Computed values

With PET-MAD-S 1.6 (machine-learned potential), we obtain for the indium aluminum phosphide InAl₂P₃ (space group P3m1, no. 156) a volume of 22.2 Å³ per atom. Calculations on FeCoNi (space group Imm2) (-1% uniaxial strain along [010]) with DFT-PBEsol yield a longest Fe bond length in the first coordination shell of 2.497 Å and an average transverse strain of 0.405 %. With PBEsol0, we obtain for tetragonal barium lead oxide (space group I4/mcm, no. 140) a computed band gap Eg of 1.10 eV. With DFT-r2SCAN, we obtain for Ge₅Sn₇ (space group P3m1, no. 156) a wavenumber of the lowest-lying optical phonon at the Brillouin zone centre (negative if imaginary) of 27.41 1/cm.